First-principles data

Crystal, Symmetry, Case, Method, Theoretical band gap [eV]
TlMnSbI6, P312, "(11-20) surface, 11.3 Å film", HSE, 2.77
KCN, Cc, -, GGA-PBEsol, 5.31